Computed values

## clean W(110), reaction HfCp2Cl2 → C10H9Cl2Hf* + H* (by C-H scission; HfCp2Cl2 = dichlorobis(cyclopentadienyl)hafnium) at a full inhibitor layer of butanethiol (bound by BuSH → C4H9S* + ½ H2; 6.1 per nm²), 1.48 nm² slab cell, gas phase at 10 Pa
transition-state theory on r2SCAN+rVV10 results
remark: not checked against measurements; from a constrained structure, not a true saddle; the final products' energy is unknown; the inhibitors move aside, over an unknown barrier; with estimated vibrations
log10 of the net rate per site in s⁻¹ at 150 °C, ignoring competing reactions: -77.3
log10 of the net rate per site in s⁻¹ at 250 °C, ignoring competing reactions: -62.9
log10 of the net rate per site in s⁻¹ at 350 °C, ignoring competing reactions: -53.1